Simulation summary

* atomic N adlayer on the Si/Ti-terminated C54-TiSi2(131) surface (a < b < c), slab cell with a surface area of 1.11 nm²: harmonic free energies on r2SCAN+rVV10//rev-vdW-DF2 (remark: not checked against measurements; rough, and ignores reactions; a lower bound, as no denser layer was counted) equilibrium coverage at 200 °C and 10 Pa N2 16.3 per nm², equilibrium coverage at 300 °C and 10 Pa N2 16.3 per nm², equilibrium coverage at 400 °C and 10 Pa N2 16.3 per nm²
* NH3-covered Ru(10-15), slab cell with a surface area of 1.35 nm²: harmonic free energies on RPBE//rev-vdW-DF2 (remark: rough, and ignores reactions) equilibrium coverage at 200 °C and 10 Pa NH3 0.0 per nm², equilibrium coverage at 300 °C and 10 Pa NH3 0.0 per nm², equilibrium coverage at 400 °C and 10 Pa NH3 0.0 per nm²
* an adlayer of atomic H on Mo/Si-terminated tetragonal MoSi2(110), 1.25 nm² cell: harmonic free energies on rev-vdW-DF2 (remark: not checked against measurements; rough, and ignores reactions) equilibrium coverage at 200 °C and 10 Pa H2 0.0 per nm², equilibrium coverage at 300 °C and 10 Pa H2 0.0 per nm², equilibrium coverage at 400 °C and 10 Pa H2 0.0 per nm²
* atomic Zn adlayer on Co(0001), slab cell with a surface area of 0.85 nm²: harmonic free energies on r2SCAN+rVV10//rev-vdW-DF2 (remark: not checked against measurements; rough, and ignores reactions; a lower bound, as no denser layer was counted) equilibrium coverage (200 °C, under 10 Pa of Zn) 18.8 per nm², equilibrium coverage (300 °C, under 10 Pa of Zn) 18.8 per nm², equilibrium coverage (400 °C, under 10 Pa of Zn) 18.8 per nm²
* an adlayer of NH3 on W(110), 1.14 nm² cell: harmonic free energies on rev-vdW-DF2 (remark: rough, and ignores reactions) equilibrium coverage at 200 °C and 10 Pa NH3 0.9 per nm², equilibrium coverage at 300 °C and 10 Pa NH3 0.0 per nm², equilibrium coverage at 400 °C and 10 Pa NH3 0.0 per nm²
* Br adatom overlayer on Hf/N-terminated HfN(100), slab cell with a surface area of 1.03 nm²: harmonic free energies on optB88-vdW//rev-vdW-DF2 (remark: not checked against measurements; rough, and ignores reactions) equilibrium coverage at 200 °C and 10 Pa Br2 8.8 per nm², equilibrium coverage at 300 °C and 10 Pa Br2 8.8 per nm², equilibrium coverage at 400 °C and 10 Pa Br2 8.8 per nm²
* adlayer of atomic N on Al-terminated D023-ZrAl3(110), slab cell with a surface area of 1.47 nm²: harmonic free energies on r2SCAN+rVV10//rev-vdW-DF2 (remark: not checked against measurements; rough, and ignores reactions; a lower bound, as no denser layer was counted) equilibrium coverage at 200 °C and 10 Pa N2 10.2 per nm², equilibrium coverage at 300 °C and 10 Pa N2 10.2 per nm², equilibrium coverage at 400 °C and 10 Pa N2 10.2 per nm²
* NO adlayer on the Si-terminated HfSi(210) surface (b < c < a), slab cell with a surface area of 1.07 nm²: harmonic free energies on RPBE//rev-vdW-DF2 (remark: not checked against measurements; rough, and ignores reactions) equilibrium coverage at 200 °C and 10 Pa NO 5.6 per nm², equilibrium coverage at 300 °C and 10 Pa NO 3.7 per nm², equilibrium coverage at 400 °C and 10 Pa NO 3.7 per nm²
* PF3-covered Si-terminated Mo5Si3(110), slab cell with a surface area of 1.01 nm²: harmonic free energies on RPBE//rev-vdW-DF2 (remark: not checked against measurements; rough, and ignores reactions) equilibrium coverage at 200 °C and 10 Pa PF3 0.0 per nm², equilibrium coverage at 300 °C and 10 Pa PF3 0.0 per nm², equilibrium coverage at 400 °C and 10 Pa PF3 0.0 per nm²
* an adlayer of NH3 on Ir(111), 1.03 nm² cell: harmonic free energies on RPBE//rev-vdW-DF2 (remark: rough, and ignores reactions) equilibrium coverage at 200 °C and 10 Pa NH3 0.0 per nm², equilibrium coverage at 300 °C and 10 Pa NH3 0.0 per nm², equilibrium coverage at 400 °C and 10 Pa NH3 0.0 per nm²
* Cl adatom overlayer on Al/Ru-terminated RuAl(110), slab cell with a surface area of 1.01 nm²: harmonic free energies on r2SCAN+rVV10//rev-vdW-DF2 (remark: not checked against measurements; rough, and ignores reactions) equilibrium coverage at 200 °C and 10 Pa Cl2 9.9 per nm², equilibrium coverage at 300 °C and 10 Pa Cl2 9.9 per nm², equilibrium coverage at 400 °C and 10 Pa Cl2 9.9 per nm²
* NH3-covered Cu(111), slab cell with a surface area of 0.9 nm²: harmonic free energies on RPBE//rev-vdW-DF2 (remark: rough, and ignores reactions) equilibrium coverage at 200 °C and 10 Pa NH3 0.0 per nm², equilibrium coverage at 300 °C and 10 Pa NH3 0.0 per nm², equilibrium coverage at 400 °C and 10 Pa NH3 0.0 per nm²